DFT results

1. *SiBr₂CH₃ → *SiBrCH₃ + *Br over W(110): harmonic transition-state theory on r2SCAN+rVV10//rev-vdW-DF2 (remark: the same calculation in rev-vdW-DF2 missed its lab check on barriers; further bonds break past the saddle) log10 of the forward rate constant in s⁻¹ (200 °C) -7.6, log10 of the forward rate constant in s⁻¹ (300 °C) -3.9, log10 of the forward rate constant in s⁻¹ (400 °C) -1.3
2. gaseous PO2Cl, name: chlorodioxophosphorus: binary-encounter-Bethe (BEB) theory on Hartree-Fock orbitals with an ωB97M-V threshold (remark: not checked against measurements) total electron-impact ionization cross section at 200 eV 6.21 Å², total electron-impact ionization cross section at 500 eV 3.80 Å², total electron-impact ionization cross section at 1000 eV 2.34 Å²
3. In-Ga-Zn oxide (amorphous, 3:1:1 metal atomic ratio), In atom (neighbours O at 2.06, 2.09, 2.29 and 2.30 Å; H at 1.79 Å; nearest metal Zn at 3.14 Å; 1.79 Å from the defect) at an O vacancy holding one H (charge 0; as H on metal; the missing O was bonded to 4 In; nearest metals In at 2.1 Å, In at 2.1 Å, In at 2.6 Å, In at 2.6 Å and In at 2.9 Å): LAK on r2SCAN geometries (remark: not checked against measurements; a learned potential made the glass; it may ionize in a larger cell; the isotropic part lacks core polarization; this form is never the stable one in HSE06) isotropic ¹¹⁵In hyperfine coupling 456 MHz, principal ¹¹⁵In hyperfine value (smallest in size) 440 MHz, principal ¹¹⁵In hyperfine value (middle in size) 441 MHz, principal ¹¹⁵In hyperfine value (largest in size) 488 MHz
4. InGaZnO₄ in the amorphous phase, In atom (bonded to 6 O; 2.89 Å from the defect) at interstitial H (charge +1; as a hydroxyl; nearest metals Zn at 2.4 Å, In at 2.7 Å, In at 2.9 Å, Zn at 2.9 Å and In at 2.9 Å): HSE06 on r2SCAN geometries (remark: such values missed their lab check, which had only other elements; a learned potential made the glass; includes a lasting rearrangement of the glass) quadrupole coupling C_Q of ¹¹⁵In 200 MHz
5. bixbyite yttria, Ge dopant on an Y site (GeY), substitutional site 8a, coordination number 6 with O ligands, mean bond length at the site 2.28 Å: r2SCAN with HSE06 band edges (remark: this method missed its lab check on levels) zero phonon line (hole capture at charge -1) 3.12 eV, relaxation energy (hole capture at charge -1) 1.27 eV, mean phonon energy (hole capture at charge -1) 50 meV, lower bound on the Huang Rhys factor (hole capture at charge -1) 25.5, classical barrier to nonradiative capture (hole capture at charge -1) 0.67 eV, emission width at 300 K (hole capture at charge -1) 0.69 eV
6. ionizing collision of an electron with a free SiF₂Cl₂ molecule producing SiFCl₂ + F⁺ + 2e: r2SCAN-D4//ωB97X-D3(BJ) (remark: not checked against measurements) thermochemical threshold energy at 0 K 24.11 eV
7. OH-terminated amorphous SiO₂ (4.1 OH nm⁻²), (cyclopentadienyl)trimethoxohafnium adsorbed on a full inhibitor layer of bis(dimethylamino)dimethylsilane (bound by SiMe2(NMe2)2 + H* → SiC4H12N* + C2H7N; 2.1 per nm²), supercell area of 1.45 nm²: transition-state theory on ωB97M-V//r2SCAN+rVV10 (remark: not checked against measurements; one patch of a glass that a learned potential made; the slab has a lower form; with estimated vibrations) Arrhenius activation energy of molecular desorption (250 °C) 0.81 eV, log10 of the rate constant of molecular desorption in s⁻¹ (150 °C) 8.7, log10 of the rate constant of molecular desorption in s⁻¹ (250 °C) 10.5, log10 of the rate constant of molecular desorption in s⁻¹ (350 °C) 11.8
8. the reaction MoO(acac)2* → Mo(acac)2* + O* on Mo(321), acac: acetylacetonate: RPBE//rev-vdW-DF2 activation barrier from the adsorbed reactant 0.28 eV
9. bare Si-Co-Si-terminated CoSi₂(111) surface, reaction Hf(NMe2)4 → C8H23HfN4* + H* (by C-H scission; Hf(NMe2)4 = tetrakis(dimethylamido)hafnium), supercell area of 1.10 nm²: r2SCAN+rVV10 C-H distance at the transition state (a bond that the reaction breaks) 1.53 Å, lower bound on the transition state's imaginary frequency 950 cm-1
10. the reaction CH3N* → CH3* + N* on Si-terminated Mo3Si(110): rev-vdW-DF2 C-N distance in the transition state (breaking bond) 2.02 Å, magnitude of the transition state's imaginary frequency (rigid slab) 604 cm-1, net Bader charge on the adsorbate in the transition state -1.42 e, zero-point correction to the forward barrier -0.12 eV
11. a-In-Zn-O (cation ratio In:Zn = 1:1), In atom (bonded to 6 O; to 5 O without the defect; 3.01 Å from the defect) at an O vacancy (charge +2; the missing O was bonded to 2 In and 1 Zn; nearest metals In at 2.1 Å, Zn at 2.2 Å, In at 2.3 Å, Zn at 2.9 Å and In at 2.9 Å): LAK on r2SCAN geometries (remark: such values missed their lab check, which had only other elements; a learned potential made the glass) quadrupole coupling C_Q of ¹¹⁵In 338 MHz
12. HfO₂/nitrided SiO₂/Si(001), O atom (bonded to 2 Si at 1.62 to 1.71 Å with an angle of 148°; 1.7 Å from the defect's centre; at the Si/SiO2 interface at the channel's lower face) at a Si dangling bond (backed by two Si and one O) (charge -1; at the Si/SiO2 interface at the channel's lower face) in a stack: PBEsol ΔSCF on HSE06 geometries (remark: atoms' shifts narrowly missed their lab check; one small model of the interface) core-level O 1s binding-energy shift (relative to the same atom without the defect) -0.93 eV, initial-state part of the O 1s shift (relative to the same atom without the defect) -0.76 eV, final-state (screening) part of the O 1s shift (relative to the same atom without the defect) -0.17 eV
13. Si₂₇C₁₈O₄₅H₅₄ supercell representing low-k OSG (SiCOH) with 2 terminal methyls per 3 Si, one He atom: rev-vdW-DF2 on r2SCAN+rVV10 geometries (remark: not checked against measurements; the glass is a bond-switching model; in some cells the gas only turns or shifts at the saddle, or a lower path may be missing, or what the saddle joins is unconfirmed, or the barrier is only a lower bound for its path) barrier to permeation (highest point of the easiest path through the glass, relative to the free gas, median over 5 cells) 0.11 eV, barrier to diffusion (highest point of the easiest path through the glass, relative to the lowest site, median over 5 cells) 0.16 eV
14. the reactant complex of the gas-phase silylation IrCl3 + SiH4 → Ir(SiH3)Cl2 + HCl, triplet: PBE0-D3(BJ)//ωB97X-D3(BJ) (remark: not checked against measurements; strong spin-orbit coupling is left out) enthalpy at 298 K relative to the separated reactants -117.3 kJ/mol
15. aqueous conversion of [Fe(C6H4O2)(OH)(H2O)3] (distorted octahedral, sextet, ligand bound by 2 phenolic O) to [Fe(C6H4O2)(OH)(H2O)2] (trigonal bipyramidal, sextet, ligand bound by 2 phenolic O), balanced by liquid water; ligand, in any protonation state: catecholate: PBE0-D3(BJ)/SMD//B3LYP-D4 with no outer waters (remark: not checked against measurements) standard Gibbs energy change at 25 °C -5.0 kJ/mol
16. alpha-silicon nitride, Pd dopant on a Si site (PdSi), 6c Wyckoff site, 4-fold coordinated by nitrogen at 1.74 Å on average, optimal growth conditions for incorporation, palladium and silicon chemical potentials of -0.28 and -1.6 eV relative to the pure elements: r2SCAN with HSE06 band edges (remark: not checked against measurements) formation energy with Fermi level at valence band top (charge +2) 5.78 eV, formation energy with Fermi level at valence band top (charge +1) 6.02 eV, formation energy with Fermi level at valence band top (charge 0) 7.20 eV, formation energy with Fermi level at valence band top (charge -1) 9.42 eV, formation energy with Fermi level at valence band top (charge -2) 12.90 eV, formation energy with Fermi level in mid gap 6.35 eV
17. sphalerite-structure GaN:(Zn,Ta) with 4.17 at.% Zn and 2.08 at.% Ta relative to all cations, zero stress, one Ga₄₅Zn₂TaN₄₈ special quasirandom structure (SQS): r2SCAN+rVV10 (remark: not checked against measurements) energy relative to the wurtzite phase 23.0 meV per formula unit
18. HfZrO₄ (HZO) (space group Pc), Cu dopant on a Hf site (CuHf), spin magnetic moments of 3 and 4 μB in charge states +2 and +1, respectively, metastable in charge state +1: DD-r2SCAN (remark: the same atoms are lower as another defect; one charge is never the lowest (negative U)) transition level above valence band (+2/+1) 1.15 eV, transition level below conduction band (+2/+1) 5.18 eV
19. Ru (ruthenium) (space group P6₃/mmc), randomly distributed B interstitials, defect-to-lattice-site ratio 6.2:100: LDA on PBEsol geometries density of states at the Fermi level 0.78 states/(eV atom)
20. aqueous cleavage of the Si-O bond of Si(CH3)3-OSi(OH)3 (a cluster model of a silylated oxide or low-k film) by H2O2 (keeping its O-O bond), 1 M etchant, 3 more waters treated explicitly, associative channel: PBE0-D3(BJ)/SMD//B3LYP-D4 (remark: this method missed its lab check) Gibbs energy of the reactant complex relative to the separated reactants (25 °C) 13.9 kJ/mol, Gibbs energy of the intermediate relative to the separated reactants (adduct, 25 °C) 138.1 kJ/mol, Gibbs energy of the product complex relative to the separated reactants (25 °C) 34.4 kJ/mol
21. ZrCp(NMe2)3 adsorbed on bare anatase TiO2(101), molecular adsorption, coverage 0.52 nm⁻²: ωB97M-V//r2SCAN+rVV10 (remark: not checked against measurements) adsorption energy (negative if bound) -1.92 eV
22. the gas-phase reaction GeCl4 + H2O → GeCl3(OH) + HCl: CCSD(T)//PBE0-D3(BJ) (remark: not checked against measurements) reaction enthalpy at 298 K 22.6 kJ/mol
23. the reaction CH2OH* → CH2* + OH* on Co(0001): rev-vdW-DF2 (remark: this method missed its lab check) activation barrier from the adsorbed reactant 0.52 eV
24. hafnon (hafnium silicate), N dopant on an O site (NO), charge +3, spin 1, about C1 symmetry, nucleus: O with 1 Si at 1.63 Å and 2 Hf at 2.10 to 2.26 Å, 2.88 Å from the atom with the most spin: r2SCAN on HSE06 geometries (remark: this charge is never the stable one; a lower, rearranged state exists) quadrupole coupling eQVzz/h of ¹⁷O -2.65 MHz, net spin on the atom (in its Voronoi cell) 0.011 electrons
25. amorphous Ta₂O₅ with a surface OH concentration of 4.7 per nm², reaction O-H* + AlMe2Cl → O-AlMeCl* + CH4 (first ligand exchange), surface supercell of 1.27 nm²: r2SCAN+rVV10 (remark: one patch of a glass that a learned potential made) zero-point correction to the transition-state energy (relative to the separated reactants) -0.04 eV, zero-point correction to the reaction energy (from the separated reactants to the separated products) 0.04 eV
26. the reaction CH2OH* → CH2* + OH* on Al-terminated Al3Ti(110): optB88-vdW//rev-vdW-DF2 (remark: the same calculation in rev-vdW-DF2 missed its lab check) activation barrier from the adsorbed reactant 0.59 eV
27. adsorbate-free Al (111) facet, C atom (bonded to 2 H, C and Zn; one of 2 alike) of intact adsorbed ZnEt2, surface coverage 0.91 nm⁻²: r2SCAN+rVV10 (remark: at best metastable, as a reacted form is lower) shortest bond length C-H 1.09 Å, longest bond length C-H 1.10 Å, bond length C-C 1.52 Å, bond length C-Zn 2.01 Å, height above the adsorbate-free surface's top heavy atom 3.2 Å
28. WOCl(ads) → WO(ads) + Cl(ads) on Si-terminated tetragonal WSi₂(112): r2SCAN+rVV10//rev-vdW-DF2 (remark: this method puts whole depositions too far uphill) reaction energy (each species adsorbed separately) 0.19 eV
29. amorphous HfO2 with 6.7 OH per nm², Cl atom (in Cl3Hf; bonded to Hf, and to Hf of the surface) of the adsorbed product of the step O-H* + HfCl4 → O-HfCl3* + HCl, coverage 0.84 per nm²: r2SCAN on r2SCAN+rVV10 geometries (remark: one small patch, and a learned potential made the glass; the product may have lower forms) Bader charge of Cl (ground state) -0.68 e, Bader charge of Cl (with the core hole, counting its charge) 0.05 e, adsorbate's gain of Bader electrons with the core hole (which overstates the charge transfer) 0.17
30. dissociative electron attachment to gas-phase Ge(NH₂) giving NH₂⁻ and Ge: ωB97M-V//ωB97X-D3(BJ) (remark: not checked against measurements; an atom's spin-orbit lowering may be too small) thermochemical threshold energy at 0 K 2.96 eV
31. amorphous Ga2O3, Ga atom (bonded to 5 O at 1.90 to 2.01 Å) (the lower in coupling of 2 such), defect-free, quenched sample 4: LAK on r2SCAN geometries (remark: such values missed their lab check; a learned potential made the glass) quadrupole coupling C_Q of ⁷¹Ga 10.8 MHz
32. aqueous [SrF(OH)(H2O)6], dodecahedral, singlet: B3LYP-D4/C-PCM with 12 explicit outer waters mean bond length from Sr to F 2.498 Å, mean bond length from Sr to hydroxide 2.548 Å, mean bond length from Sr to water 2.707 Å, number of hydrogen bonds donated to the outer waters 13, number of hydrogen bonds accepted from the outer waters 8